Simulation summary

At the DFT-r2SCAN level, Sn8In3Ba3 [Immm] shows a closest In–Sn contact distance of 3.04 angstrom, a first-neighbor distance r(Sn–Sn) of 3.06 angstrom, a first-neighbor distance r(In–In) of 3.39 angstrom, a closest Ba–In contact distance of 3.59 angstrom and a closest Ba–Sn contact distance of 3.73 angstrom.